{"compound": "K1 Lu1 O2", "space_group": "R-3m", "method": "G0W0@r2SCAN", "calculated difference between the direct and fundamental G0W0 band gaps without excitonic effects [eV]": 0.00}
{"compound": "Al1 Be1 F7 Zn1", "space_group": "P21/m", "method": "r²SCAN", "average volume per atom [Å³ per atom]": 12}